{"formula": "amorphous Y0.8Sc0.2O1.09N0.27 on GaN", "xc": "r2SCAN meta-GGA", "remark": "a learned potential made the glass", "mass density of the insulator [g/cm³]": 4.722, "high-frequency dielectric constant of the insulator": 4.418}
{"formula": "InAlAs2(001) contacted by LuSi", "xc": "r2SCAN meta-GGA", "interface energy E_int [J m⁻²]": 0.00}
{"formula": "film of largely disordered Zn on a-ZrO2, interfacial oxygen 7 nm⁻²", "xc": "r²SCAN with HSE06 band edges", "remark": "a learned potential made the glass; doubtful", "Schottky barrier height for holes [eV]": 3.595}
{"formula": "film of Mg3Nb on a-SiO2", "xc": "r2SCAN meta-GGA", "remark": "a learned potential made the glass", "effective work function (EWF) [eV]": 3.396, "work function Φ of the detached electrode [eV]": 3.308}
{"formula": "GdB2 on ZnO(10-10)", "xc": "r²SCAN with HSE06 band edges", "remark": "this method failed its lab check; 4f levels left out", "Schottky barrier height for electrons [eV]": -0.37, "Schottky barrier height for holes [eV]": 2.86}
{"formula": "Si(001) contacted by Au", "xc": "r²SCAN with HSE06 band edges", "remark": "this method failed a lab check: a barrier's change between two contacts on one III–V crystal; this method failed a lab check: a barrier's change between two nitrides or other such compounds on Si or Ge", "Schottky barrier height for electrons [eV]": 0.73, "Schottky barrier height for holes [eV]": 0.39, "experiment": "Au on Si: Schottky barrier for electrons = 0.81 eV (single crystal, n-type, cleaved surface), Schottky barrier for holes = 0.34 eV (p-type Si)"}
{"formula": "Hf5Al3N(10-10) on ZrOS(110)", "xc": "r²SCAN+rVV10 with HSE06 band edges", "remark": "this method failed a lab check: a barrier's change between two metals on one substrate", "Schottky barrier height for electrons [eV]": 0.41, "Schottky barrier height for holes [eV]": 3.07}
{"formula": "monolayer antimonene on TiN(110)", "xc": "r²SCAN+rVV10 with HSE06 band edges", "remark": "the sheet didn't stay whole; this method failed a lab check: a barrier's change between two contacts, against spectra", "Schottky barrier height for electrons [eV]": 0.75, "Schottky barrier height for holes [eV]": 0.719}